V5MoRu4 (space group P4/mmm)
functional: DFT (r2SCAN)
λ_dip (reflectance): 520 nm
reflectivity at the bottom of the spectral dip: 60 %

Mn2SnF6 (space group C2/m)
functional: hybrid DFT (HSE06)
calculated band-gap energy: 4.11 eV

Ca4Ir (space group I41/amd)
functional: DFT (r2SCAN)
free-carrier plasma frequency: 2.78 eV
root mean square (RMS) electron velocity on the Fermi surface: 4.47 ×10⁵ m/s
product of resistivity and mean free path: 29.4 ×10⁻¹⁶ Ω m²
minimum plasma frequency: 2.57 eV
maximum plasma energy ħω_p: 3.15 eV
ρλ product along the best axis: 22.4 ×10⁻¹⁶ Ω m²

Mg4RhPd (space group P4/mmm)
functional: DFT (r2SCAN)
electronic DOS at the Fermi energy: 0.32 per eV per atom